Simulation summary

Within r2SCAN, MgCd3O4 (P-43m) (+1.5% uniaxial strain along [110], other dimensions held) is found to have a ΔE vs. the undeformed cell of 1.608 meV/atom and a uniaxial stress (+ tensile, − compressive) of 2.273 GPa.